Simulation summary

LAK on r2SCAN geometries predicts that an In atom (with a share of the trapped electrons; neighbours O at 2.09, 2.18, 2.19 and 2.43 Å; nearest metal Zn at 2.64 Å; 1.78 Å from the defect) at an O vacancy with one H 3.6 Å away (charge -1; as H on metal; the missing O was bonded to 2 In, 1 Ga and 1 Zn; the metals nearest to the vacant site are Zn at 1.8 Å, In at 1.8 Å, Zn at 2.5 Å, In at 2.7 Å and In at 3.5 Å) in In-Ga-Zn oxide (amorphous, 4:1:1 metal atomic ratio) (remark: such values missed their lab check, which had only other elements; a learned potential made the glass; it may ionize in a larger cell; metals trap two of the electrons, and in HSE06 such forms are almost never as stable as charge +1) has a quadrupole coupling C_Q of ¹¹⁵In of -268 MHz and a field-gradient asymmetry η of 0.69.

r2SCAN gives an In atom (bonded to 5 O at 2.02 to 2.44 Å) in amorphous In-Ga-Zn oxide (In:Ga:Zn = 3:2:1) (defect-free, quenched sample 4) (remark: such values missed their lab check, which had only other elements; a learned potential made the glass) a quadrupole coupling C_Q of ¹¹⁵In of -132 MHz and a field-gradient asymmetry η of 0.81.

HSE06 on r2SCAN geometries predicts that an In atom (neighbours O at 2.08, 2.09, 2.11, 2.16 and 2.29 Å; nearest metal Ga at 3.00 Å; 2.31 Å from the defect) at an O vacancy (charge +2; the missing O was bonded to 2 In and 2 Ga; nearest metals Ga at 2.1 Å, In at 2.3 Å, Ga at 2.4 Å, In at 2.7 Å and Ga at 3.3 Å) in In-Ga-Zn oxide (amorphous, 2:3:1 metal atomic ratio) (remark: such values missed their lab check, which had only other elements; a learned potential made the glass) has a quadrupole coupling C_Q of ¹¹⁵In of -229 MHz and a field-gradient asymmetry η of 0.59.

HSE06 on r2SCAN geometries predicts that an In atom (bonded to 6 O at 2.06 to 2.34 Å) (the lower in coupling of 2 such) in amorphous In2O3 (defect-free, quenched sample 6) (remark: such values missed their lab check, which had only other elements; a learned potential made the glass; the sign means little, as η is near 1) has a quadrupole coupling C_Q of ¹¹⁵In of -134 MHz.

HSE06 on r2SCAN geometries gives an In atom (bonded to 6 O at 2.14 to 2.26 Å) in amorphous In-Zn oxide (In:Zn = 2:1) (defect-free, quenched sample 6) (remark: such values missed their lab check, which had only other elements; a learned potential made the glass; the sign means little, as η is near 1) a quadrupole coupling C_Q of ¹¹⁵In of 183 MHz.

r2SCAN gives an In atom (bonded to 6 O at 2.11 to 2.29 Å) in amorphous In-Ga-O with In:Ga = 1:2 (defect-free, melt-quenched sample 7) (remark: such values missed their lab check, which had only other elements; a learned potential made the glass) a quadrupole coupling C_Q of ¹¹⁵In of 108 MHz and a field-gradient asymmetry η of 0.82.

r2SCAN predicts that an In atom (bonded to 6 O at 2.11 to 2.54 Å) in amorphous In-Zn-O with In:Zn = 5:1 (defect-free, melt-quenched sample 5) (remark: such values missed their lab check, which had only other elements; a learned potential made the glass) has a quadrupole coupling C_Q of ¹¹⁵In of -253 MHz and a field-gradient asymmetry η of 0.52.

r2SCAN gives an In atom (bonded to 5 O and 1 H; to 5 O without the defect; 1.90 Å from the defect) at interstitial H (charge -1; as H on metal; nearest metals In at 1.8 Å, In at 1.9 Å, In at 2.8 Å, Ga at 3.1 Å and In at 3.5 Å) in amorphous In-Ga-Zn oxide (In:Ga:Zn = 5:1:6) (remark: such values missed their lab check, which had only other elements; a learned potential made the glass; usually not the lowest form at this charge; includes a lasting rearrangement of the glass) a quadrupole coupling C_Q of ¹¹⁵In of -269 MHz and a field-gradient asymmetry η of 0.31.

HSE06 on r2SCAN geometries gives an In atom (with a share of the trapped electrons; neighbours O at 2.08, 2.09 and 2.10 Å; nearest metal Zn at 2.60 Å; 1.22 Å from the defect) at an O vacancy (charge 0; the missing O was bonded to 1 In and 2 Zn; nearest metals In at 1.2 Å, Zn at 1.8 Å, Zn at 1.8 Å, In at 3.4 Å and Zn at 3.5 Å) in amorphous In-Zn oxide (In:Zn = 1:1) (remark: such values missed their lab check, which had only other elements; a learned potential made the glass) a quadrupole coupling C_Q of ¹¹⁵In of 95 MHz and a field-gradient asymmetry η of 0.62.

HSE06 on r2SCAN geometries gives an In atom (bonded to 6 O; 2.63 Å from the defect) at interstitial H (charge +1; as a hydroxyl; nearest metals In at 2.6 Å, In at 2.6 Å, In at 2.7 Å, In at 2.7 Å and In at 2.8 Å) in amorphous In-Ga-Zn oxide (In:Ga:Zn = 5:1:3) (remark: such values missed their lab check, which had only other elements; a learned potential made the glass) a quadrupole coupling C_Q of ¹¹⁵In of -190 MHz.

HSE06 on r2SCAN geometries gives an In atom (bonded to 5 O and 1 H; to 6 O without the defect; 2.06 Å from the defect) at an O vacancy holding two H (charge 0; as two H on metals; the missing O was bonded to 4 In; nearest metals In at 2.2 Å, In at 2.3 Å, In at 2.4 Å, In at 2.8 Å and Zn at 3.0 Å) in In-Ga-Zn oxide (amorphous, 2:1:3 metal atomic ratio) (remark: such values missed their lab check, which had only other elements; a learned potential made the glass) a quadrupole coupling C_Q of ¹¹⁵In of -252 MHz.

HSE06 on r2SCAN geometries gives an In atom (bonded to 5 O at 2.05 to 2.32 Å) in amorphous In-Zn oxide (In:Zn = 1:3) (defect-free, quenched sample 7) (remark: such values missed their lab check, which had only other elements; a learned potential made the glass) a quadrupole coupling C_Q of ¹¹⁵In of -210 MHz.

HSE06 on r2SCAN geometries predicts that an In atom (bonded to 5 O at 2.05 to 2.46 Å) in amorphous In-Ga oxide (In:Ga = 3:1) (defect-free, quenched sample 6) (remark: such values missed their lab check, which had only other elements; a learned potential made the glass; the sign means little, as η is near 1) has a quadrupole coupling C_Q of ¹¹⁵In of -102 MHz.

r2SCAN predicts that an In atom (bonded to 6 O at 2.14 to 2.26 Å) in In-Ga-Zn oxide (amorphous, 3:1:1 metal atomic ratio) (defect-free, melt-quenched sample 6) (remark: such values missed their lab check, which had only other elements; a learned potential made the glass; the sign means little, as η is near 1) has a quadrupole coupling C_Q of ¹¹⁵In of -183 MHz and a field-gradient asymmetry η of 0.95.

r2SCAN predicts that an In atom (bonded to 6 O; 3.75 Å from the defect) at interstitial H (charge -1; as a hydroxyl; nearest metals In at 2.4 Å, In at 2.7 Å, In at 2.8 Å, Ga at 2.9 Å and In at 3.4 Å) in In-Ga-Zn oxide (amorphous, 10:1:1 metal atomic ratio) (remark: such values missed their lab check, which had only other elements; a learned potential made the glass; the structure isn't a minimum in HSE06; it may ionize in a larger cell; metals trap two of the electrons, and in HSE06 such forms are almost never as stable as charge +1; includes a lasting rearrangement of the glass) has a quadrupole coupling C_Q of ¹¹⁵In of 155 MHz and a field-gradient asymmetry η of 0.67.

r2SCAN gives an In atom (with a share of the trapped electrons; neighbours O at 2.13, 2.21, 2.28 and 2.43 Å; H at 2.22 Å; nearest metal In at 2.73 Å; 1.96 Å from the defect) at an O vacancy holding one H (charge -1; as H on metal; the missing O was bonded to 3 In and 1 Ga; nearest metals In at 2.0 Å, Ga at 2.1 Å, In at 2.2 Å, In at 2.2 Å and Zn at 3.3 Å) in In-Ga-Zn oxide (amorphous, 3:1:2 metal atomic ratio) (remark: such values missed their lab check, which had only other elements; a learned potential made the glass; it may ionize in a larger cell; metals trap two of the electrons, and in HSE06 such forms are almost never as stable as charge +1) a quadrupole coupling C_Q of ¹¹⁵In of -348 MHz and a field-gradient asymmetry η of 0.40.

r2SCAN gives an In atom (with a share of the trapped electrons; neighbours O at 2.15, 2.16 and 2.35 Å; nearest metal Ga at 2.74 Å; 1.79 Å from the defect) at an O vacancy (charge 0; the missing O was bonded to 1 In and 2 Ga; nearest metals Ga at 1.8 Å, In at 1.8 Å, Ga at 2.8 Å, Ga at 3.3 Å and Zn at 3.3 Å) in In-Ga-Zn oxide (amorphous, 1:3:2 metal atomic ratio) (remark: such values missed their lab check, which had only other elements; a learned potential made the glass) a quadrupole coupling C_Q of ¹¹⁵In of 307 MHz and a field-gradient asymmetry η of 0.70.

HSE06 on r2SCAN geometries predicts that an In atom (bonded to 5 O; 3.56 Å from the defect) at an O vacancy (charge +2; the missing O was bonded to 2 In and 1 Ga; nearest metals In at 2.0 Å, Ga at 2.1 Å, Ga at 2.5 Å, In at 2.7 Å and Ga at 3.3 Å) in amorphous InGaZnO4 quenched at 3 K/ps (remark: such values missed their lab check, which had only other elements; a learned potential made the glass) has a quadrupole coupling C_Q of ¹¹⁵In of -317 MHz.

r2SCAN predicts that an In atom (bonded to 6 O; 3.68 Å from the defect) at interstitial H (charge -1; as H on metal; nearest metals Zn at 1.6 Å, Zn at 1.8 Å, Zn at 2.5 Å, In at 2.9 Å and Zn at 3.3 Å) in amorphous In-Zn-O with In:Zn = 1:2 (remark: such values missed their lab check, which had only other elements; a learned potential made the glass; usually not the lowest form at this charge) has a quadrupole coupling C_Q of ¹¹⁵In of -146 MHz and a field-gradient asymmetry η of 0.34.

HSE06 on r2SCAN geometries gives an In atom (neighbours O at 2.20, 2.22, 2.29, 2.31 and 2.38 Å; H at 1.90 Å; nearest metal Ga at 3.31 Å; 1.9 Å from the defect) at an O vacancy holding one H (charge +1; as H on metal; the missing O was bonded to 4 In; nearest metals In at 2.2 Å, In at 2.2 Å, In at 2.4 Å, In at 2.6 Å and In at 3.6 Å) in amorphous In-Ga-O with In:Ga = 2:1 (remark: such values missed their lab check, which had only other elements; a learned potential made the glass) a quadrupole coupling C_Q of ¹¹⁵In of -74 MHz and a field-gradient asymmetry η of 0.86.

r2SCAN gives an In atom (bonded to 5 O at 2.09 to 2.17 Å) in amorphous In-Ga-Zn oxide (In:Ga:Zn = 1:4:1) (defect-free, quenched sample 5) (remark: such values missed their lab check, which had only other elements; a learned potential made the glass) a quadrupole coupling C_Q of ¹¹⁵In of 252 MHz and a field-gradient asymmetry η of 0.13.

r2SCAN predicts that an In atom (bonded to 5 O at 2.06 to 2.19 Å) in amorphous In-Ga oxide (In:Ga = 1:1) (defect-free, quenched sample 5) (remark: such values missed their lab check, which had only other elements; a learned potential made the glass; the sign means little, as η is near 1) has a quadrupole coupling C_Q of ¹¹⁵In of -92 MHz and a field-gradient asymmetry η of 0.99.

HSE06 on r2SCAN geometries predicts that an In atom (bonded to 4 O at 2.02 to 2.08 Å) in amorphous In-Ga-O with In:Ga = 1:5 (defect-free, melt-quenched sample 8) (remark: such values missed their lab check, which had only other elements; a learned potential made the glass) has a quadrupole coupling C_Q of ¹¹⁵In of 241 MHz.

HSE06 on r2SCAN geometries gives an In atom (bonded to 6 O at 2.12 to 2.30 Å) in In-Ga-Zn oxide (amorphous, 2:1:1 metal atomic ratio) (defect-free, melt-quenched sample 8) (remark: such values missed their lab check, which had only other elements; a learned potential made the glass) a quadrupole coupling C_Q of ¹¹⁵In of -104 MHz.

r2SCAN gives an In atom (bonded to 5 O at 2.08 to 2.19 Å) in In-Ga-Zn oxide (amorphous, 1:2:1 metal atomic ratio) (defect-free, melt-quenched sample 5) (remark: such values missed their lab check, which had only other elements; a learned potential made the glass) a quadrupole coupling C_Q of ¹¹⁵In of 274 MHz and a field-gradient asymmetry η of 0.84.